DFT results

## ZrTaTiWC4 (space group Cm)
LDA results
remark: doubtful: it includes the strain energy of another functional's geometry
formation energy referenced to the C2/m phases of ZrTi₂WC₄ and ZrTa₂WC₄: -13.62 meV atom⁻¹